First-principles data

## alpha-Al2O3 in R-3c, Ir on Al's site, charge -1, spin 1/2, about C1 symmetry, nucleus: O with 4 Al at 1.85 to 2.01 Å, 4.75 Å from the atom with the most spin
HSE06 results
¹⁷O isotropic hyperfine coupling constant: -5.60 MHz
A_dip(¹⁷O) (A∥ = A_iso + 2A_dip): -1.01 MHz
¹⁷O quadrupole coupling constant: 3.29 MHz
asymmetry parameter of the electric-field-gradient (EFG) tensor: 0.38
N↑ − N↓ in the atom's Voronoi cell: 0.006 electrons
spin-up minus spin-down s occupation in the atom's PAW sphere: 0.001 electrons

## (111) face of silicon whose topmost atoms each carry a single chlorine atom, O atom (in H2O, which has no bond to the surface; bonded to 2 H) of reacted H2O2 (split into H2O (with no bond to the surface) and O (on Si)), θ = 0.87 nm⁻²
r2SCAN+rVV10 results
remark: other products may be lower
d_O-H: 0.96 Å
height relative to the topmost heavy atom of the surface before adsorption: 2.4 Å

## CuAl2 (copper dialuminide) in I4/mcm, freestanding 1.1-nm-thick (100)-oriented thin film, 11 atomic layers, Al termination on both faces, as-cut d_12 = 1.09 Å to the subsurface Al layer, ordered N overlayer on the top face, coverage 3.5 atoms nm⁻²
PBEsol on rescaled r2SCAN geometries results
remark: this method missed its lab check on elements' work functions; partly reconstructed from the ideal cut
average work function of the top and bottom surfaces: 4.14 eV

## Ru(0001)/a-SiO2/Ru(0001) stack with 1.1 extra O atoms per nm², Ru atom (bonded to 1 O at 1.93 Å and 9 Ru at 2.55 to 2.77 Å; bonded to the added O; 4.1 Å into the electrode from the electrode's other outer plane) at interstitial O (3.5 Å into the electrode from the electrode's outer plane) in a stack
r2SCAN results
remark: one small model of the interface
ruthenium net charge from Bader partitioning of the ground-state density: 0.24 e

## amorphous multicomponent oxide with In, Ga and Zn cations in a mole ratio of 10:1:1, O atom (bonded to 4 In; 3.79 Å from the defect) at interstitial H (charge -1; as a hydroxyl; nearest metals Ga at 2.4 Å, In at 2.6 Å, In at 2.7 Å, In at 2.7 Å and In at 3.2 Å)
HSE06 on r2SCAN geometries results
remark: such values missed their lab check; a learned potential made the glass; metals trap two of the electrons, and in HSE06 such forms are almost never as stable as charge +1; includes a lasting rearrangement of the glass
¹⁷O quadrupole coupling C_Q (eQV_zz/h): 1.42 MHz

## monoclinic zirconia in P2_1/c, complex of O-site Cl and O-site F, charge 0, on the O site with 3 Zr at 2.05 to 2.16 Å, atom: Zr with 5 O at 2.11 to 2.26 Å, 1 F at 2.32 Å and 1 Cl at 2.46 Å, 2.3 Å from the defect
PBEsol ΔSCF on r2SCAN geometries results
remark: such values missed their lab check, which had only other elements; less sure, as charge may have moved towards the hole
Zr 3d XPS chemical shift relative to the defect-free host: -1.73 eV

## CH3NH adsorbed on Al/Ru-terminated RuAl(110)
rev-vdW-DF2 results
net Bader charge of the adsorbate: -0.34 e
work function change upon adsorption at one adsorbate per 1.01 nm²: -0.52 eV
highest harmonic vibrational frequency of the adsorbate: 3334 1/cm

## O3 on NH2/H-terminated GaN(10-10), one NH2 per top Ga and one H per top N, non-dissociative adsorption, θ = 1.01 nm⁻²
ωB97M-V//r2SCAN+rVV10 results
remark: not checked against measurements; at best metastable, as a reacted form is lower in r2SCAN+rVV10
adsorption energy (negative if bound): -0.18 eV